Calculated properties

## TaIrNi2 in P4/mmm
r2SCAN meta-GGA results
ΘD (elastic): 407.8 K

## PrCuO3 in R-3c
PET-OMat-S (machine-learned potential) results
volume per atom: 12 A^3/atom